Calculated properties

r2SCAN predicts that Sr2CrZn2As2O2 (I4/mmm) has a formation energy from the elements of -1.60 eV atom⁻¹. r2SCAN gives hexagonal YGa3 (P6_3/mmc) a formation energy from the elements of -0.58 eV atom⁻¹. r2SCAN predicts that TiO2(H) has a formation energy from the elements of -3.26 eV atom⁻¹. Experiment gives TiO2 (rutile, P42/mnm) a formation enthalpy of -945 kJ/mol (298 K). rev-vdW-DF2 predicts that monoclinic MgSbSe2Br (C2/m) has a formation energy from the elements of -0.85 eV atom⁻¹. PBE gives trigonal TaMoCN (P3m1) a formation energy from the elements of -0.56 eV atom⁻¹. r2SCAN gives hexagonal AgBr (P6_3/mmc) a formation energy from the elements of -0.42 eV atom⁻¹. As measured, AgBr (Fm-3m) has a formation enthalpy of -100 kJ/mol (298 K). r2SCAN gives NaSiH3 (Pnma) a formation energy from the elements of -0.09 eV atom⁻¹. r2SCAN predicts that D022 TaGa3 has a formation energy from the elements of -0.20 eV atom⁻¹. r2SCAN predicts that NaNiF3 (R3) has a formation energy from the elements of -2.56 eV atom⁻¹. r2SCAN+rVV10 gives triclinic CuW3TeI5 (P-1) a formation energy from the elements of -0.16 eV atom⁻¹. r2SCAN+U gives cubic Na2CuFeF6 (Fm-3m) a formation energy from the elements of -2.41 eV atom⁻¹. r2SCAN gives tetragonal LiPt2Al (I4/mmm) a formation energy from the elements of -1.01 eV atom⁻¹.